Computed values

| Compound | Symmetry | Case | Method | Remark | Result |
|---|---|---|---|---|---|
| SiH$_{2}$N(C(CH$_{3}$)(NCH$_{3}$))(CH$_{3}$) adsorbate on the Co(0001) slab | - | - | rev-vdW-DF2 | this method missed its lab check | formation energy referenced to gas-phase CH$_{4}$, NH$_{3}$, SiH$_{4}$ and H$_{2}$ 1.81 eV |
| the gas-phase dissociative ionization e⁻ + Co(O)H → CoH⁺ + O + 2 e⁻ | - | - | CCSD(T)//ωB97X-D3(BJ) | not checked against measurements; a large triples correction | reaction threshold energy from thermochemistry at 0 K 12.19 eV |
| gas-phase dissociative ionization e⁻ + AlH2(iPr) → AlH2⁺ + iPr + 2 e⁻ | - | - | CCSD(T)//ωB97X-D3(BJ) | not checked against measurements | reaction threshold energy from thermochemistry at 0 K 10.15 eV |
| non-crystalline InGaZnO$_{4}$ | - | O atom (bonded to 1 In, 1 Ga and 2 Zn; 2.91 Å from the defect) at an O vacancy holding one H (charge +1; as H on metal; the missing O was bonded to 1 Ga and 2 Zn; nearest metals Zn at 1.8 Å, Zn at 2.6 Å, Ga at 3.5 Å, Zn at 3.6 Å and Zn at 3.6 Å) | r2SCAN | such values missed their lab check; a learned potential made the glass; includes a lasting rearrangement of the glass | ¹⁷O quadrupole coupling constant (C_Q) -3.12 MHz; EFG asymmetry parameter η 0.36 |
| Al$_{0.75}$Sc$_{0.25}$N in the zinc blende structure with zinc occupying 2.08% of the cation sites and oxygen 2.08% of the anion sites | - | stress-free, one quasi-random Al35Sc12ZnN47O cell | LDA | not checked against measurements | total energy relative to the wurtzite structure 95.1 meV per formula unit |
| monoclinic hafnium dioxide | P2$_{1}$/c | interstitial tantalum | HSE06 | a lower state may be missing; this method missed its lab check on levels | emission FWHM at 300 K for hole capture in charge state +3 0.63 eV |
| 4H-SiC | P63mc | F on C's site, 4H polytype, hexagonal (h) C site, charge -1, F relaxed off the site, no free-carrier scattering, 1e20 defects/cm³, averaged over directions | r2SCAN + T-matrix and Boltzmann transport | this method missed its lab check on dopants that give free carriers; the defect's scattering is probably a little low | κ$_{L}$ reduction at 300 K 61 %; defect-induced thermal resistivity at 300 K 3.7 m K/kW |
| free pair of neutral palladium and tin atoms | - | lowest electronic state found, head-on collision, by centre-of-mass energy | scalar-relativistic Hartree-Fock | not checked against measurements | closest-approach distance at 1000 eV 0.714 Å; closest-approach distance at 3000 eV 0.515 Å |